| crystal | space group | functional | result |
|---|---|---|---|
| orthorhombic MgHfN2 | Fdd2 | HSE | median ħω of optical transitions 7.900 eV |
| orthorhombic Lu2InF7 | Cmmm | r²SCAN | median ħω of optical transitions 10.44 eV |
| AgBC4N4 | P-43m | HSE | median ħω of optical transitions 10.55 eV |
| orthorhombic SrAg2GeS4 | I222 | GW (G0W0 from HSE06) | median ħω of optical transitions 6.870 eV |
| monoclinic Mg4SnSe2STe2 | Pm | HSE03 | median ħω of optical transitions 4.393 eV |
| triclinic Ga2Al3InN6 | P1 | r²SCAN | median ħω of optical transitions 8.159 eV; alloy formation enthalpy from the Cc parent compounds GaAl2N3 and GaIn2N3 25.41 meV/atom |
| monoclinic CoRhAs2S2 | P2_1 | revTPSS | median ħω of optical transitions 2.972 eV |
| β-ZrMo2O8 | - | SCAN | median ħω of optical transitions 6.844 eV |
| SiC | P3m1 | GGA-PBEsol | median ħω of optical transitions 7.185 eV |
| monoclinic CsCuTiSe3 | P2_1/m | BEEF-vdW | median ħω of optical transitions 2.486 eV |
| monoclinic InGaS3 | Cc | HSE | median ħω of optical transitions 7.151 eV |
| monoclinic Na10CuAgAs4 | P2/m | HSE | median ħω of optical transitions 3.856 eV |
| tetragonal SrGa2S4 | I422 | r²SCAN+D3(BJ) | median ħω of optical transitions 6.787 eV |
| SrSnH6 | R-3 | GGA-PBEsol | median ħω of optical transitions 5.231 eV |
| Ag4CuAuV2Te8 | I-4m2 | HSE | median ħω of optical transitions 4.023 eV |
| rhombohedral SnBiSe3 | R-3 | r²SCAN+D3(BJ) | median ħω of optical transitions 3.413 eV |
| tetragonal B2CS | I-42d | LAK | median ħω of optical transitions 8.029 eV |
| tetragonal B2CSe | I-42d | LAK | median ħω of optical transitions 7.265 eV |
| CaF2 | Fm-3m | GGA-PBEsol | median ħω of optical transitions 12.17 eV |
| monoclinic Zn8S6TeSe | Pm | HSE | median ħω of optical transitions 6.888 eV |
| tetragonal SnGe6Si | I-4 | r²SCAN | median ħω of optical transitions 3.193 eV |
| monoclinic NaAgAlBS4 | C2 | HSE | median ħω of optical transitions 7.475 eV |
| monoclinic La6AgAuO12 | C2/m | HSE | median ħω of optical transitions 8.783 eV |
| tetragonal Cs2LiAgCl4 | P4mm | r²SCAN | median ħω of optical transitions 10.39 eV |